First-principles data

With r2SCAN+rVV10, we obtain for CdSn7O8 (Pmm2) a formation energy of -1.37 eV/atom. With PBEsol, we obtain for KMgSbCl6 (P312) a formation energy of -1.52 eV/atom. With PBEsol, we obtain for Ta2Ti3C5 (Immm) a formation energy of -0.89 eV/atom. With PBEsol, we obtain for HfZrSi4 (P-1) a formation energy of -0.71 eV/atom.